Simulation summary

According to LAK, Mg4IrAgSn2 [P-6m2] (remark: doubtful: it includes the strain energy of another functional's geometry) has a heat of formation of -0.2 eV atom⁻¹.
At the DFT-r2SCAN level, Nb3Au [Pm-3n] shows a heat of formation of -0.1 eV atom⁻¹.
According to MS-B86bl, InSbS2 [P4/mmm] has a heat of formation of -0.1 eV atom⁻¹.
According to SOGGA11, SrAlSn3 [I4mm] has a heat of formation of -0.5 eV atom⁻¹.
At the PET-MAD-S 1.6+D3(BJ) (machine-learned potential) level, AsPTe₃ [Cm] shows a heat of formation of 0.1 eV atom⁻¹.
According to MACE-MPA-0 (machine-learned potential), TiWGe2Si2 [C2] has a heat of formation of -0.3 eV atom⁻¹.
According to DFT-PBEsol, CdBe₂Zn₂Se₅ [R3m] has a heat of formation of -0.6 eV atom⁻¹.
At the PET-MAD-S 1.6 (machine-learned potential) level, ZrTiSn [P4/nmm] shows a heat of formation of -0.5 eV atom⁻¹.
At the PET-MAD-S 1.6 (machine-learned potential) level, ordered KMgP₀.₅As₀.₅ [P4mm] shows a heat of formation of -0.8 eV atom⁻¹.
At the DFT-PBEsol level, Cu₂SiS₃ [Cmc2₁] shows a heat of formation of -0.5 eV atom⁻¹.
According to DFT-PBEsol, ScIrRhSi₂ [I4̄m2] has a heat of formation of -1.0 eV atom⁻¹.
At the DFT-r2SCAN level, Cd2HgZnS4 [R3m] shows a heat of formation of -0.7 eV atom⁻¹.
At the PET-MAD-S 1.6 (machine-learned potential) level, ordered In₀.₂₅Ga₀.₆₂₅Al₀.₁₂₅P [P3m1] shows a heat of formation of -0.5 eV atom⁻¹.
At the MS-PBEl level, LaMn₂AlGaB [P4mm] (remark: doubtful) shows a heat of formation of -0.4 eV atom⁻¹.
At the DFT-HSE06 level, LiInS₂ [P3̄m1] shows a heat of formation of -1.0 eV atom⁻¹.
At the RPA@r2SCAN level, SrZnO₂ [P4/mmm] shows a heat of formation of -2.2 eV atom⁻¹.
At the MS-B86bl level, Nb₂NiAl₃ [R3̄m] shows a heat of formation of -0.5 eV atom⁻¹.
At the r2SCAN+rVV10 level, Hf2SnS2Se4 [P3m1] (remark: doubtful: it includes the strain energy of another functional's geometry) shows a heat of formation of -1.3 eV atom⁻¹.
According to r2SCAN+SOC, SrPtSn [P4/nmm] has a heat of formation of -0.8 eV atom⁻¹.
According to DFT-PBEsol, Pt5AuIn2 [I4/mmm] has a heat of formation of -0.4 eV atom⁻¹.
At the r2SCAN+SOC level, Cs₂CaCd₂Te₄ [C2/m] (remark: doubtful: it includes the strain energy of another functional's geometry) shows a heat of formation of -1.2 eV atom⁻¹.
At the DFT-HSE06 level, Rh₃Hg₂Sb [P3̄m1] shows a heat of formation of -0.2 eV atom⁻¹.
According to r2SCAN+SOC, Hf3ZrCN3 [Pmmm] has a heat of formation of -1.8 eV atom⁻¹.
At the AM05 level, ordered Sn₀.₂₅Ge₀.₇₅ [Pmn2₁] (remark: doubtful: it includes the strain energy of another functional's geometry) shows a heat of formation of 0.0 eV atom⁻¹.